When Ca<sub>2</sub>InBi<sub>5</sub> (Cmmm) is calculated with r2SCAN+rVV10, the absorption cross section per particle volume (C<sub>abs</sub>/V) for a small sphere immersed in water, 400 to 700 nm is 16 μm²/μm³ and the absorption cross section per particle volume (C<sub>abs</sub>/V) for a small sphere immersed in water, 700 to 1350 nm is 2.4 μm²/μm³.
When Ba<sub>2</sub>MgAg<sub>4</sub>Zn<sub>3</sub> (P-4m2) is calculated with r²SCAN, the absorption cross section per particle volume (C<sub>abs</sub>/V) for a small sphere immersed in water, 400 to 700 nm is 25 μm²/μm³ and the absorption cross section per particle volume (C<sub>abs</sub>/V) for a small sphere immersed in water, 700 to 1350 nm is 4.3 μm²/μm³.
When CaPt2Al2 (I4/mmm) is calculated with r²SCAN, the absorption cross section per particle volume (C<sub>abs</sub>/V) for a small sphere immersed in water, 400 to 700 nm is 31 μm²/μm³ and the absorption cross section per particle volume (C<sub>abs</sub>/V) for a small sphere immersed in water, 700 to 1350 nm is 3.7 μm²/μm³.
When Ta<sub>2</sub>SnB (P6<sub>3</sub>/mmc) is calculated with r²SCAN, the absorption cross section per particle volume (C<sub>abs</sub>/V) for a small sphere immersed in water, 400 to 700 nm is 13 μm²/μm³ and the absorption cross section per particle volume (C<sub>abs</sub>/V) for a small sphere immersed in water, 700 to 1350 nm is 6.2 μm²/μm³.
When FeZn<sub>2</sub>Al (I4/mmm) is calculated with r²SCAN, the absorption cross section per particle volume (C<sub>abs</sub>/V) for a small sphere immersed in water, 400 to 700 nm is 7.9 μm²/μm³ and the absorption cross section per particle volume (C<sub>abs</sub>/V) for a small sphere immersed in water, 700 to 1350 nm is 3.5 μm²/μm³.
We ran r²SCAN on CaAu<sub>8</sub>Sn<sub>2</sub> (Immm) and found that its absorption cross section per particle volume (C<sub>abs</sub>/V) for a small sphere immersed in water, 400 to 700 nm is 18 μm²/μm³ and its absorption cross section per particle volume (C<sub>abs</sub>/V) for a small sphere immersed in water, 700 to 1350 nm is 3.2 μm²/μm³.
We ran r²SCAN on TiPdGe (Pnma) and found that its absorption cross section per particle volume (C<sub>abs</sub>/V) for a small sphere immersed in water, 400 to 700 nm is 15 μm²/μm³ and its absorption cross section per particle volume (C<sub>abs</sub>/V) for a small sphere immersed in water, 700 to 1350 nm is 3.7 μm²/μm³.
We ran r²SCAN on PdAuSn4 (P21/c) and found that its absorption cross section per particle volume (C<sub>abs</sub>/V) for a small sphere immersed in water, 400 to 700 nm is 11 μm²/μm³ and its absorption cross section per particle volume (C<sub>abs</sub>/V) for a small sphere immersed in water, 700 to 1350 nm is 3.2 μm²/μm³.
When BaPdGa<sub>3</sub> (Cmcm) is calculated with r²SCAN, the absorption cross section per particle volume (C<sub>abs</sub>/V) for a small sphere immersed in water, 400 to 700 nm is 22 μm²/μm³ and the absorption cross section per particle volume (C<sub>abs</sub>/V) for a small sphere immersed in water, 700 to 1350 nm is 5.0 μm²/μm³.
When TlAgCd<sub>2</sub>F<sub>8</sub> (Pmmm) is calculated with r²SCAN, the absorption cross section per particle volume (C<sub>abs</sub>/V) for a small sphere immersed in water, 400 to 700 nm is 0.88 μm²/μm³ and the absorption cross section per particle volume (C<sub>abs</sub>/V) for a small sphere immersed in water, 700 to 1350 nm is 1.1 μm²/μm³.
We ran r2SCAN+rVV10 on Ba<sub>3</sub>Pd<sub>4</sub>Bi<sub>2</sub>Sb<sub>2</sub> (P-3m1) and found that its absorption cross section per particle volume (C<sub>abs</sub>/V) for a small sphere immersed in water, 400 to 700 nm is 29 μm²/μm³ and its absorption cross section per particle volume (C<sub>abs</sub>/V) for a small sphere immersed in water, 700 to 1350 nm is 8.2 μm²/μm³.
We ran r2SCAN+rVV10 on NiPt<sub>2</sub>Te<sub>6</sub> (C2/m) and found that its absorption cross section per particle volume (C<sub>abs</sub>/V) for a small sphere immersed in water, 400 to 700 nm is 17 μm²/μm³ and its absorption cross section per particle volume (C<sub>abs</sub>/V) for a small sphere immersed in water, 700 to 1350 nm is 5.2 μm²/μm³.
We ran r²SCAN on Cu2Ag2Au7 (Imm2) and found that its absorption cross section per particle volume (C<sub>abs</sub>/V) for a small sphere immersed in water, 400 to 700 nm is 29 μm²/μm³ and its absorption cross section per particle volume (C<sub>abs</sub>/V) for a small sphere immersed in water, 700 to 1350 nm is 2.0 μm²/μm³.
When Sc<sub>2</sub>Ru<sub>5</sub>B<sub>2</sub>As (P4/mbm) is calculated with r²SCAN, the absorption cross section per particle volume (C<sub>abs</sub>/V) for a small sphere immersed in water, 400 to 700 nm is 9.7 μm²/μm³ and the absorption cross section per particle volume (C<sub>abs</sub>/V) for a small sphere immersed in water, 700 to 1350 nm is 6.8 μm²/μm³.
When Ni3TiTe4 (P-43m) is calculated with r²SCAN, the absorption cross section per particle volume (C<sub>abs</sub>/V) for a small sphere immersed in water, 400 to 700 nm is 18 μm²/μm³ and the absorption cross section per particle volume (C<sub>abs</sub>/V) for a small sphere immersed in water, 700 to 1350 nm is 12 μm²/μm³.
We ran r²SCAN on Ti<sub>6</sub>RhC<sub>4</sub> (Cmcm) and found that its absorption cross section per particle volume (C<sub>abs</sub>/V) for a small sphere immersed in water, 400 to 700 nm is 13 μm²/μm³ and its absorption cross section per particle volume (C<sub>abs</sub>/V) for a small sphere immersed in water, 700 to 1350 nm is 5.3 μm²/μm³.
We ran r²SCAN on ScCo<sub>4</sub>Cu (F-43m) and found that its absorption cross section per particle volume (C<sub>abs</sub>/V) for a small sphere immersed in water, 400 to 700 nm is 16 μm²/μm³ and its absorption cross section per particle volume (C<sub>abs</sub>/V) for a small sphere immersed in water, 700 to 1350 nm is 3.4 μm²/μm³.
When Ca<sub>2</sub>Ag<sub>3</sub>Zn<sub>5</sub> (P-4m2) is calculated with r²SCAN, the absorption cross section per particle volume (C<sub>abs</sub>/V) for a small sphere immersed in water, 400 to 700 nm is 24 μm²/μm³ and the absorption cross section per particle volume (C<sub>abs</sub>/V) for a small sphere immersed in water, 700 to 1350 nm is 2.4 μm²/μm³.
When Ag<sub>3</sub>In<sub>2</sub>Sn<sub>2</sub> (C2/m) is calculated with r²SCAN, the absorption cross section per particle volume (C<sub>abs</sub>/V) for a small sphere immersed in water, 400 to 700 nm is 12 μm²/μm³ and the absorption cross section per particle volume (C<sub>abs</sub>/V) for a small sphere immersed in water, 700 to 1350 nm is 2.6 μm²/μm³.
When MgRhIn<sub>5</sub> (P4/mmm) is calculated with r²SCAN, the absorption cross section per particle volume (C<sub>abs</sub>/V) for a small sphere immersed in water, 400 to 700 nm is 12 μm²/μm³ and the absorption cross section per particle volume (C<sub>abs</sub>/V) for a small sphere immersed in water, 700 to 1350 nm is 2.5 μm²/μm³.
We ran r²SCAN on Pd<sub>4</sub>Au<sub>4</sub>Bi (I4/mmm) and found that its absorption cross section per particle volume (C<sub>abs</sub>/V) for a small sphere immersed in water, 400 to 700 nm is 18 μm²/μm³ and its absorption cross section per particle volume (C<sub>abs</sub>/V) for a small sphere immersed in water, 700 to 1350 nm is 4.2 μm²/μm³.
When Ti2NbV2B6 (Cmmm) is calculated with r²SCAN, the absorption cross section per particle volume (C<sub>abs</sub>/V) for a small sphere immersed in water, 400 to 700 nm is 12 μm²/μm³ and the absorption cross section per particle volume (C<sub>abs</sub>/V) for a small sphere immersed in water, 700 to 1350 nm is 4.8 μm²/μm³.
We ran r²SCAN on Zn<sub>2</sub>Pt<sub>2</sub>O<sub>7</sub> (Fd-3m) and found that its absorption cross section per particle volume (C<sub>abs</sub>/V) for a small sphere immersed in water, 400 to 700 nm is 5.4 μm²/μm³ and its absorption cross section per particle volume (C<sub>abs</sub>/V) for a small sphere immersed in water, 700 to 1350 nm is 16 μm²/μm³.
When Mg<sub>14</sub>CuZn (P-6m2) is calculated with r²SCAN, the absorption cross section per particle volume (C<sub>abs</sub>/V) for a small sphere immersed in water, 400 to 700 nm is 4.9 μm²/μm³ and the absorption cross section per particle volume (C<sub>abs</sub>/V) for a small sphere immersed in water, 700 to 1350 nm is 1.3 μm²/μm³.